HSE06 hybrid DFT predicts that Cu substituting for Pt in PtPd6Ag (P4/mmm) (1 in 4) has a density of states within about 0.4 eV of the Fermi level of 0.963 states/eV per atom.

r2SCAN meta-GGA gives a Li_Al center in A15 V3Al (substituted fraction x = 1/8) a density of states within about 0.4 eV of the Fermi level of 1.190 states/eV per atom, a spin polarisation near the Fermi level of -11.03 %, a net spin moment of the cell of 15.25 μB and a largest spin moment on one atom of 0.577 μB.

DFT-LDA predicts that Ge4Si5C3 (No. 156) has a density of states within about 0.4 eV of the Fermi level of 0.169 states/eV per atom.

HSE12s gives a Sr_Nb center in Nb2AlC MAX phase (substituted fraction x = 1/16) a density of states within about 0.4 eV of the Fermi level of 0.299 states/eV per atom.

HSE06 hybrid DFT gives PdAu2Cu4Sn5 (P3m1) a density of states within about 0.4 eV of the Fermi level of 0.341 states/eV per atom.

vdW-DF-C09 gives BaIrO4 (No. 15) a density of states within about 0.4 eV of the Fermi level of 0.511 states/eV per atom, a spin polarisation near the Fermi level of 33.20 % and a largest spin moment on one atom of 0.442 μB.

HSE06 hybrid DFT predicts that Pd5Zn2Si (No. 55) has a density of states within about 0.4 eV of the Fermi level of 0.213 states/eV per atom.

MS0 predicts that a Pb_Al center (next to 1 Au and 3 Ge) in CaAuAl4Ge2 (No. 166) (substituted fraction x = 1/16) has a density of states within about 0.4 eV of the Fermi level of 0.176 states/eV per atom.

r²SCAN+rVV10 predicts that an Ag_Ni center in RhCo3Ni2Al6 (No. 69) (substituted fraction x = 1/4) has a density of states within about 0.4 eV of the Fermi level of 0.284 states/eV per atom, a spin polarisation near the Fermi level of 21.47 %, a net spin moment of the cell of 6.401 μB and a largest spin moment on one atom of 1.200 μB.

r²SCAN+SOC predicts that a V_Al⁰ center in Sr3Ga3Al2 (No. 11) (32 atoms per supercell) has a density of states within about 0.4 eV of the Fermi level of 0.420 states/eV per atom.

r²SCAN+SOC gives a Cl_Se center in Hf4SnC2Se (No. 187) (substituted fraction x = 1/4) a density of states within about 0.4 eV of the Fermi level of 0.289 states/eV per atom.

r2SCAN meta-GGA predicts that a Sn_In center (site 1 of 4) in RhIn5 (No. 51) (substituted fraction x = 1/20) has a density of states within about 0.4 eV of the Fermi level of 0.324 states/eV per atom.

r2SCAN meta-GGA gives La6CN2O3 (No. 12) a density of states within about 0.4 eV of the Fermi level of 0.242 states/eV per atom.

DFT-LDA predicts that a V_S⁰ center (next to 1 Sn and 2 Zr) in SnZr2MoS8 (No. 12) (24 atoms per supercell) has a density of states within about 0.4 eV of the Fermi level of 0.381 states/eV per atom.

DFT (PBEsol) gives a P_O center in Cu6MoO8 (No. 200) (substituted fraction x = 1/16) a density of states within about 0.4 eV of the Fermi level of 0.560 states/eV per atom, a spin polarisation near the Fermi level of -4.11 %, a net spin moment of the cell of 2.137 μB and a largest spin moment on one atom of 0.254 μB.

DFT (PBEsol) gives TiPd8 (I4/mmm) a density of states within about 0.4 eV of the Fermi level of 0.901 states/eV per atom.

mBEEF predicts that a Cd_Mn center (next to 6 Co and 2 Mn) in Mn4Co3 (No. 148) (substituted fraction x = 1/16) has a density of states within about 0.4 eV of the Fermi level of 0.893 states/eV per atom, a spin polarisation near the Fermi level of 14.70 %, a net spin moment of the cell of 66.08 μB and a largest spin moment on one atom of 3.740 μB.

r2SCAN meta-GGA gives a neutral Co vacancy (site 4 of 4) in MnCo7 (P4/mmm) (32-atom cell) a density of states within about 0.4 eV of the Fermi level of 0.685 states/eV per atom, a spin polarisation near the Fermi level of -59.85 %, a net spin moment of the cell of 63.81 μB and a largest spin moment on one atom of 3.620 μB.

r²SCAN+SOC gives Sc2Rh5CuB2 (No. 127) a density of states within about 0.4 eV of the Fermi level of 0.469 states/eV per atom.

r²SCAN-L predicts that a Ti_Zr center in ZrPdAs (No. 157) (substituted fraction x = 1/9) has a density of states within about 0.4 eV of the Fermi level of 0.641 states/eV per atom.

HSE06 hybrid DFT gives Y2Pt4NiAl3 (No. 115) a density of states within about 0.4 eV of the Fermi level of 0.410 states/eV per atom.

HSE06 hybrid DFT gives a Vac_V⁰ center in Ti2VCN2 (No. 139) (30 atoms per supercell) a density of states within about 0.4 eV of the Fermi level of 0.186 states/eV per atom.

DFT (PBEsol) predicts that a La_Nb center in Nb (substituted fraction x = 1/32) has a density of states within about 0.4 eV of the Fermi level of 1.368 states/eV per atom.

DFT (PBEsol) gives a C_N center (site 1 of 3) in HfTi5N5 (No. 2) (substituted fraction x = 1/15) a density of states within about 0.4 eV of the Fermi level of 0.450 states/eV per atom.